Calculated properties

formula  space group  functional  result
EuIr2P2  P3221, no. 154  r²SCAN  rms displacement at 298 K (Eu, c) 0.082 Å; rms displacement at 298 K (Eu, perpendicular to c) 0.085 Å; rms displacement at 298 K (Ir, c) 0.061 Å; rms displacement at 298 K (Ir, perpendicular to c) 0.069 Å; rms displacement at 298 K (P, c) 0.067 Å; rms displacement at 298 K (P, perpendicular to c) 0.071 Å
CsBa2SnS4Cl  I4/mcm, no. 140  r²SCAN+rVV10  rms displacement at 298 K (Cs, c) 0.125 Å; rms displacement at 298 K (Cs, perpendicular to c) 0.135 Å; rms displacement at 298 K (Ba, c) 0.108 Å; rms displacement at 298 K (Ba, perpendicular to c) 0.108 Å; rms displacement at 298 K (Sn, c) 0.078 Å; rms displacement at 298 K (Sn, perpendicular to c) 0.104 Å
LaRh3B2  P6/mmm, no. 191  r²SCAN  rms displacement at 298 K (La, c) 0.072 Å; rms displacement at 298 K (La, perpendicular to c) 0.092 Å; rms displacement at 298 K (Rh, c) 0.097 Å; rms displacement at 298 K (Rh, perpendicular to c) 0.062 Å; rms displacement at 298 K (B, c) 0.079 Å; rms displacement at 298 K (B, perpendicular to c) 0.088 Å
Ba3LuRu2O9  P63/mmc, no. 194  r²SCAN  rms displacement at 298 K (Ba, c) 0.095 Å; rms displacement at 298 K (Ba, perpendicular to c) 0.084 Å; rms displacement at 298 K (Lu, c) 0.057 Å; rms displacement at 298 K (Lu, perpendicular to c) 0.060 Å; rms displacement at 298 K (Ru, c) 0.055 Å; rms displacement at 298 K (Ru, perpendicular to c) 0.057 Å
Y3GaS6  Cmc21, no. 36  r²SCAN  rms displacement at 298 K (S, a) 0.090 Å; rms displacement at 298 K (S, b) 0.093 Å; rms displacement at 298 K (S, c) 0.090 Å
Ba3GaS4Br  Pnma, no. 62  r²SCAN+rVV10  rms displacement at 298 K (S, a) 0.122 Å; rms displacement at 298 K (S, b) 0.116 Å; rms displacement at 298 K (S, c) 0.122 Å; rms displacement at 298 K (Br, a) 0.110 Å; rms displacement at 298 K (Br, b) 0.127 Å; rms displacement at 298 K (Br, c) 0.123 Å
La3TiSb5  P63/mcm, no. 193  r²SCAN+rVV10  rms displacement at 298 K (La, c) 0.085 Å; rms displacement at 298 K (La, perpendicular to c) 0.092 Å; rms displacement at 298 K (Ti, c) 0.092 Å; rms displacement at 298 K (Ti, perpendicular to c) 0.087 Å; rms displacement at 298 K (Sb, c) 0.088 Å; rms displacement at 298 K (Sb, perpendicular to c) 0.088 Å
Ba2CrS3  Pnma  r²SCAN+rVV10  rms displacement at 298 K (S, a) 0.113 Å; rms displacement at 298 K (S, b) 0.102 Å; rms displacement at 298 K (S, c) 0.108 Å